Simulation summary

DFT (r2SCAN) run on Sr2Ca3Pt2 (space group C2/m) finished: interband ε2 (3 eV) = 4.5, interband ε2 (5 eV) = 3.5
r2SCAN+rVV10 run on Sn5TeSe5 (space group C2/m) finished: interband ε2 (0.5 eV) = 47, interband ε2 (0.75 eV) = 19, interband ε2 (1 eV) = 9.7, interband ε2 (1.25 eV) = 5.4, interband ε2 (1.5 eV) = 11, interband ε2 (2 eV) = 26
DFT (r2SCAN) run on La5RuSi2 (space group Pbam) finished: interband ε2 (0.5 eV) = 51, interband ε2 (0.75 eV) = 34, interband ε2 (1 eV) = 28, interband ε2 (1.25 eV) = 25, interband ε2 (1.5 eV) = 22, interband ε2 (2 eV) = 20
DFT (r2SCAN) run on hexagonal HfCo3Si2 (space group P6/mmm) finished: interband ε2 (0.5 eV) = 16, interband ε2 (0.75 eV) = 20, interband ε2 (1 eV) = 29, interband ε2 (1.25 eV) = 34, interband ε2 (1.5 eV) = 23, interband ε2 (2 eV) = 19
DFT (r2SCAN) run on Rh5Ir (space group Cmmm) finished: interband ε2 (3 eV) = 16, interband ε2 (5 eV) = 3.9
DFT (r2SCAN) run on La2PdAl3 (space group R-3m) finished: interband ε2 (0.5 eV) = 43, interband ε2 (0.75 eV) = 38, interband ε2 (1 eV) = 47, interband ε2 (1.25 eV) = 43, interband ε2 (1.5 eV) = 33, interband ε2 (2 eV) = 23
DFT (r2SCAN) run on tetragonal ScIr4Ga3 (space group P4/mmm) finished: interband ε2 (0.5 eV) = 77, interband ε2 (0.75 eV) = 43, interband ε2 (1 eV) = 19, interband ε2 (1.25 eV) = 14, interband ε2 (1.5 eV) = 14, interband ε2 (2 eV) = 17
r2SCAN+rVV10 run on tetragonal La4BiSe3 (space group I4/mmm) finished: interband ε2 (0.5 eV) = 10, interband ε2 (0.75 eV) = 3.4, interband ε2 (1 eV) = 2.0, interband ε2 (1.25 eV) = 1.6, interband ε2 (1.5 eV) = 2.0, interband ε2 (2 eV) = 3.8
DFT (r2SCAN) run on La3Rh9Sn3Si2 (space group P-62m) finished: interband ε2 (3 eV) = 13, interband ε2 (5 eV) = 12
DFT (r2SCAN) run on Ag7Au3In2 (space group Cmmm) finished: interband ε2 (0.5 eV) = 113, interband ε2 (0.75 eV) = 55, interband ε2 (1 eV) = 32, interband ε2 (1.25 eV) = 17, interband ε2 (1.5 eV) = 12, interband ε2 (2 eV) = 6.9
DFT (r2SCAN) run on cubic Ir2Si (space group Fm-3m) finished: interband ε2 (0.5 eV) = 35, interband ε2 (0.75 eV) = 45, interband ε2 (1 eV) = 15, interband ε2 (1.25 eV) = 7.6, interband ε2 (1.5 eV) = 4.8, interband ε2 (2 eV) = 8.0
DFT (r2SCAN) run on orthorhombic Nb2MoSb (space group Ama2) finished: interband ε2 (3 eV) = 24, interband ε2 (5 eV) = 10